HSE06 on r²SCAN+rVV10 geometries gives polar orthorhombic (Pca21) Hf0.5Zr0.5O2 with Sc on 6.25% of the cation sites and compensating vacancies on 1.56% of the O sites ((001) film at +2% biaxial strain, one quasi-random Hf15Zr15Sc2O63 cell, uniform polarization reversal with oxygen crossing the cation planes, through Pbcm) a theoretical band gap (at the transition state) of 4.79 eV.
r²SCAN+rVV10 predicts that layered hexagonal (held flat) Al0.75Sc0.25N with In on 8.33% of the cation sites (stress-free, one quasi-random Al32Sc12In4N48 cell) (remark: the same calculation in HSE06 missed its lab check) has a theoretical band gap (counting any defect levels) of 2.34 eV.
DFT-PBEsol gives La-doped layered hexagonal Al0.67Sc0.33N (4.17% of cation sites, layers held flat) (zero external stress, random alloy modelled by one Al30Sc16La2N48 SQS) (remark: the same calculation in HSE06 missed its lab check) a theoretical band gap (counting any defect levels) of 1.24 eV.
DFT-HSE06 predicts that wurtzite AlN with Mg on 8.33% of the cation sites and O on 8.33% of the anion sites (stress-free, one quasi-random Al44Mg4N44O4 cell) (remark: this method missed its lab check) has a theoretical band gap (counting any defect levels) of 5.11 eV.